Compound, System, Method, Remark, Mass-weighted structural difference ΔQ = (Σ mi ΔR_i²)^½ between charge states 0 and -1 [amu^½ Å], Maximum atomic displacement between charge states 0 and -1 [Å]
germanium (Ge), "single vacancy complexed with H at an interstitial site, total magnetization (μB): 1 for q = 0, 0 for q = -1", HSE, the spin is unsure, 2.90, 0.24